Computed values

When F_i in hexagonal NbB2 (P6/mmm, No. 191) (minimum-energy position, CN = 1 (F–B), via dissociation of HF into dissolved F and free H2) is calculated with RPBE on rescaled r2SCAN geometries (remark: not checked against measurements; the real crystal is probably full of vacancies, unlike this ideal one), the heat of solution without zero-point correction is 6.49 eV and the zero-point-corrected dissolution energy (zero-point term from r²SCAN) is 6.47 eV.

When Li_Si in cubic Mo3Si (Pm-3n, No. 223) (chemical potentials bounded by the elemental phases or spontaneous vacancy formation, competing compounds not considered) is calculated with PBEsol on r2SCAN geometries (remark: not checked against measurements), the defect formation energy of dissolved Li, Mo-rich chemical potentials, bulk Li reference is 0.74 eV and the defect formation energy of dissolved Li, Si-rich chemical potentials, bulk Li reference is 2.22 eV.

When one N2 molecule in InGaZnO4 with an amorphous structure (most stable site in a single supercell, center 1.2 Å from the nearest unperturbed host atom, shortest guest–host distance d(N–O) = 2.57 Å) is calculated with PBE0-D3(BJ) on r2SCAN+rVV10 geometries (remark: not checked against measurements; a learned potential made the glass; bonds of the glass change), the solution energy E_sol (gas-phase reference, negative = bound) is 1.37 eV.

We ran DFT (r2SCAN) on Os_i in tetragonal Nb4N3 (I4/mmm, No. 139) (remark: not checked against measurements) and found that its dissolution energy of Os, referenced to bulk Os is 6.29 eV.

We ran r2SCAN+rVV10 on one triplet O2 molecule in GeS2 with an amorphous structure (most stable site in a single supercell, center 3.28 Å from the nearest unperturbed host atom, shortest guest–host distance d(O–Ge) = 3.02 Å) (remark: not checked against measurements; a learned potential made the glass; the search can miss sites where the gas takes an electron or reacts) and found that its solution energy E_sol (gas-phase reference, negative = bound) is -0.26 eV and its zero-point energy correction to the solution energy is 0.02 eV.

We ran PBEsol on r2SCAN geometries on W_Mo in hexagonal MoC (P-6m2, No. 187) (remark: not checked against measurements) and found that its dissolution energy of W with elemental bulk W and Mo as reference states is -0.04 eV.

We ran PBEsol on r2SCAN geometries on an interstitial Rh atom in normal-density a-SiO2 generated by bond switching (charge q = +3, EF − E_VBM = Eg/2, mean of the per-cell minimum-energy sites) (remark: not checked against measurements; the glass is a bond-switching model) and found that its dissolution energy relative to bulk Rh is 10.75 eV and its solution energy relative to a free rhodium atom is 4.08 eV.

When Rh_Ru in tetragonal Al3Ru2 (I4/mmm, No. 139) (chemical potentials bounded by the elemental phases or spontaneous vacancy formation, competing compounds not considered) is calculated with PBEsol on r2SCAN geometries (remark: not checked against measurements), the defect formation energy of dissolved Rh, Ru-rich chemical potentials, bulk Rh reference is -0.83 eV and the defect formation energy of dissolved Rh, Al-rich chemical potentials, bulk Rh reference is -2.51 eV.

When one N2 molecule in MgSiO3 with an amorphous structure (most stable site in a single supercell, center 2.3 Å from the nearest unperturbed host atom, shortest guest–host distance d(N–Mg) = 2.39 Å) is calculated with r2SCAN on r2SCAN+rVV10 geometries (remark: not checked against measurements; a learned potential made the glass; bonds of the glass change), the solution energy E_sol (gas-phase reference, negative = bound) is 0.56 eV.

When W_Al in cubic Al2Pt (Fm-3m, No. 225) is calculated with DFT (r2SCAN) (remark: not checked against measurements), the dissolution energy of W with elemental bulk W and Al as reference states is 2.74 eV.

When Ta_i in hexagonal NbN (P-6m2, No. 187) is calculated with RPBE on r2SCAN geometries (remark: not checked against measurements; the whole cell distorts, so it may depend on the cell's size; it pushes an atom of Nb off its site), the dissolution energy of Ta, referenced to bulk Ta is 10.44 eV.

When an Ga atom inserted into amorphous Cu50Ta50 (seeded in the largest open-volume sites and relaxed, site-averaged) is calculated with DFT (r2SCAN) (remark: not checked against measurements; a learned potential made the glass), the dissolution energy relative to bulk Ga is -0.13 eV and the transition-state solution energy for the easiest hop, relative to bulk gallium is 0.77 eV.